P replacing Al at the θ-CuAl₂(001)/WC-type TaN(0001) coincidence interface (Al-terminated CuAl₂, N-terminated TaN) (interfacial solute density of one atom per 1.08 nm², 3:15 surface cells in coincidence at 15°, TaN side strained by 0.1% and -3.7%) was studied in DFT-PBEsol (remark: not checked against measurements; an idealized interface, with no sites tried inside the TaN), where its lowest segregation energy, referenced to a substitutional site in bulk CuAl₂ (negative values favour segregation) equals -0.62 eV.
Within DFT-r2SCAN, Ga on Al's site next to Si on Al's site in wurtzite AlN (space group P63mc) (charge +1, C1 symmetry) is found to have an average distance between the defect Si atom and 4 neighboring N atoms of 1.776 Å and a total magnetic moment (spin contribution) of 0 Bohr magnetons.